Q: What does HSE06 give for CsLiSe in P213, No. 198?
A: The calculated band gap is 3.5 eV.